First-principles data

* tetragonal CaMg4Zn2 [P4_2/mnm]: r2SCAN mean Bader basin volume (Ca) 16.7 Å³, mean Bader basin volume (Mg) 11.0 Å³, mean Bader basin volume (Zn) 46.9 Å³
* monoclinic C11H14ClNO2 [P2_1]: r2SCAN+rVV10 mean Bader basin volume (C) 9.2 Å³, mean Bader basin volume (H) 6.1 Å³, mean Bader basin volume (O) 16.0 Å³, mean Bader basin volume (N) 14.1 Å³, mean Bader basin volume (Cl) 29.8 Å³
* tetragonal Tl4VSe4 [I-42m]: r2SCAN+rVV10 mean Bader basin volume (Tl) 34.8 Å³, mean Bader basin volume (V) 11.8 Å³, mean Bader basin volume (Se) 38.6 Å³
* monoclinic CsAlPo2 [C2/c]: r2SCAN+rVV10 mean Bader basin volume (Cs) 41.9 Å³, mean Bader basin volume (Al) 10.1 Å³, mean Bader basin volume (Po) 58.1 Å³
* triclinic C9H6DyN3O7 [P-1]: r2SCAN+rVV10 mean Bader basin volume (Dy) 13.1 Å³, mean Bader basin volume (C) 7.7 Å³, mean Bader basin volume (O) 15.8 Å³, mean Bader basin volume (N) 13.6 Å³, mean Bader basin volume (H) 3.9 Å³
* RaLa3Sc4O11(OH) [Pm]: r2SCAN mean Bader basin volume (Ra) 24.0 Å³, mean Bader basin volume (La) 18.5 Å³, mean Bader basin volume (Sc) 8.3 Å³, mean Bader basin volume (O) 13.6 Å³, mean Bader basin volume (H) 1.4 Å³
* monoclinic ordered VIrGe0.5Si0.5 [Pm]: r2SCAN mean Bader basin volume (V) 10.1 Å³, mean Bader basin volume (Ir) 23.0 Å³, mean Bader basin volume (Ge) 15.9 Å³, mean Bader basin volume (Si) 13.3 Å³
* tetragonal Sr2CuAu4Zn3 [P-4m2]: r2SCAN mean Bader basin volume (Sr) 19.1 Å³, mean Bader basin volume (Cu) 16.1 Å³, mean Bader basin volume (Au) 27.2 Å³, mean Bader basin volume (Zn) 15.4 Å³
* cubic ZrRhCuGa [F-43m]: r2SCAN mean Bader basin volume (Zr) 12.9 Å³, mean Bader basin volume (Rh) 19.8 Å³, mean Bader basin volume (Cu) 14.0 Å³, mean Bader basin volume (Ga) 14.6 Å³
* cubic Ac2Sn2O7 [Fd-3m]: r2SCAN mean Bader basin volume (Ac) 20.9 Å³, mean Bader basin volume (Sn) 10.5 Å³, mean Bader basin volume (O) 14.4 Å³
* triclinic C14H15BrO4S [P-1]: r2SCAN+rVV10 mean Bader basin volume (C) 9.2 Å³, mean Bader basin volume (H) 6.4 Å³, mean Bader basin volume (O) 16.2 Å³, mean Bader basin volume (S) 16.8 Å³, mean Bader basin volume (Br) 35.6 Å³
* Rb2CdP2Se6 [P21/c]: r2SCAN+rVV10 mean Bader basin volume (Rb) 29.1 Å³, mean Bader basin volume (Cd) 18.5 Å³, mean Bader basin volume (P) 14.7 Å³, mean Bader basin volume (Se) 35.6 Å³
* orthorhombic TlNb3VCl11 [Pnma]: r2SCAN+U mean Bader basin volume (Tl) 33.9 Å³, mean Bader basin volume (Nb) 13.3 Å³, mean Bader basin volume (V) 11.1 Å³, mean Bader basin volume (Cl) 27.3 Å³
* tetragonal Fe3Pd2 [P4/mmm]: r2SCAN mean Bader basin volume (Fe) 11.4 Å³, mean Bader basin volume (Pd) 16.4 Å³
* cubic MgHfPdIn [F-43m]: r2SCAN mean Bader basin volume (Mg) 5.9 Å³, mean Bader basin volume (Hf) 16.2 Å³, mean Bader basin volume (Pd) 26.9 Å³, mean Bader basin volume (In) 27.0 Å³
* Mg4NiAg [P4/mmm]: r2SCAN mean Bader basin volume (Mg) 8.4 Å³, mean Bader basin volume (Ni) 37.0 Å³, mean Bader basin volume (Ag) 36.6 Å³
* Ti2Co3Ge [P63/mmc]: r2SCAN mean Bader basin volume (Ti) 10.1 Å³, mean Bader basin volume (Co) 13.4 Å³, mean Bader basin volume (Ge) 14.8 Å³
* Y3ZrPt12 [P4/mmm]: r2SCAN mean Bader basin volume (Y) 12.1 Å³, mean Bader basin volume (Zr) 11.4 Å³, mean Bader basin volume (Pt) 18.6 Å³
* monoclinic Sc8CoZn2 [C2/m]: r2SCAN mean Bader basin volume (Sc) 15.0 Å³, mean Bader basin volume (Co) 38.3 Å³, mean Bader basin volume (Zn) 34.9 Å³
* hexagonal Mg3Rh2Ag3 [P-62m]: r2SCAN mean Bader basin volume (Mg) 5.8 Å³, mean Bader basin volume (Rh) 25.6 Å³, mean Bader basin volume (Ag) 22.2 Å³
* monoclinic Sr2Ca3Pt2 [C2/m]: r2SCAN mean Bader basin volume (Sr) 25.2 Å³, mean Bader basin volume (Ca) 23.3 Å³, mean Bader basin volume (Pt) 49.7 Å³
* V3O5F [P-1]: r2SCAN+U mean Bader basin volume (V) 7.3 Å³, mean Bader basin volume (O) 11.8 Å³, mean Bader basin volume (F) 11.2 Å³
* monoclinic Cs5KF6 [C2/m]: r2SCAN mean Bader basin volume (Cs) 35.5 Å³, mean Bader basin volume (K) 21.2 Å³, mean Bader basin volume (F) 18.3 Å³
* tetragonal Tm5Os4Ge10 [P4/mbm]: r2SCAN mean Bader basin volume (Tm) 15.4 Å³, mean Bader basin volume (Os) 22.2 Å³, mean Bader basin volume (Ge) 19.1 Å³